DFT results

[r²SCAN+rVV10] CaSnSe3 [R-3], 119Sn Mössbauer spectrum: isomer shift at Sn nuclei (CaSnO3 or SnO2 standard) = 1.37 mm/s, Sn quadrupole splitting = -0.01 mm/s, electric field gradient V_zz at Sn = 0.09 ×10²¹ V/m², EFG asymmetry (Sn) = 0.00
[r²SCAN+rVV10] K2Cr2TiTe6 [C2/m]: site-projected magnetic moment of Cr = 3.15 μ_B, site-projected magnetic moment of Ti = 0.18 μ_B
[r2SCAN] litidionite (KNaCuSi4O10): rate of change of the band gap with pressure = 8.3 meV/GPa, computed derivative of the band gap with respect to ln V = -0.30 eV, computed volume deformation potential of the minimum direct band gap = 4.06 eV, normalized volume derivative of the magnetic moment, (V/M)(dM/dV) = 0.07, K = 36.5 GPa
[r2SCAN] LaNiIn3 [Pnma]: maximum ρλ over the transport axes = 54.0 ×10⁻¹⁶ Ω m²
[r2SCAN] Al2SiO [I-42d]: EFG asymmetry (O) = 0.00, magnitude of the O quadrupole coupling constant = 2.21 MHz, highest-frequency O NQR line = 0.662 MHz
[r2SCAN] Mg2Ir2B [Cmmm]: plasma energy = 4.76 eV, rms band velocity at the Fermi level = 8.96 ×10⁵ m/s, electrical resistivity times electron MFP = 19.7 ×10⁻¹⁶ Ω m², minimum plasma energy ħω_p = 3.64 eV, highest plasma frequency ω_p in any direction = 5.55 eV, ρλ along the most favorable axis = 15.1 ×10⁻¹⁶ Ω m²
[r2SCAN] LaNiRhGaP [P4/nmm]: plasma energy = 4.49 eV, rms band velocity at the Fermi level = 4.11 ×10⁵ m/s, electrical resistivity times electron MFP = 10.9 ×10⁻¹⁶ Ω m², minimum plasma energy ħω_p = 3.80 eV, highest plasma frequency ω_p in any direction = 4.79 eV, ρλ along the most favorable axis = 10.1 ×10⁻¹⁶ Ω m²
[r2SCAN] RbK2SbF6 [R3]: enthalpy of formation = -2.80 eV atom⁻¹